First-principles data

1. tetragonal LaPtGeN [P4/nmm, no. 129]: PBEsol unit cell dimension a 3.956 Å, unit cell dimension c 8.793 Å, density ρ 10.15 g/cc, mean nearest-neighbour (NN) spacing 2.140 Å, Pt–neighbour distance averaged over the 8 closest atoms 2.638 Å
2. PtPd3Se8 [C2/m], neutral Se interstitial, 36-atom cell: OFR2 near-Fermi-level density of states (DOS, window half-width ≈ 0.4 eV) 0.397 states/eV per atom
3. monoclinic Cd3Hg4Te7 [Cm, no. 8], Ag_Hg center (site 2 of 4), 1 out of 8: r2SCAN+D4 calculated ε(lowest unoccupied) − ε(highest occupied) 0.000 eV
4. triclinic Mg9LaRh3 [P-1, no. 2], Va_Mg^{0} center (next to 1 La, 6 Mg and 3 Rh), 26-atom cell, chemical potentials of the pure elements: MS-B86bl (remark: doubtful: it includes the strain energy of another functional's geometry) ΔE_f 0.93 eV
5. tetragonal Hf5Ru4Zn [P4/mmm, no. 123], Va_Hf^{0} center (site 1 of 3), 40-atom cell, chemical potentials of the pure elements: PET-OMat-S (machine-learned potential) ΔE_f 3.96 eV
6. orthorhombic CaCuSn [Pnma, no. 62], Va_Sn^{0} center, 24-atom cell, chemical potentials of the pure elements: PBEsol ΔE_f 2.25 eV
7. monoclinic In3GaBP2As3 [C2, no. 5]: HSE06 calculated VBM–CBM gap 0.96 eV
8. monoclinic SnGe9Si2 [Cm, no. 8], Si_Ge^{0} center (site 8 of 9), 36-atom cell, chemical potentials of the pure elements: r2SCAN ΔE_f 0.04 eV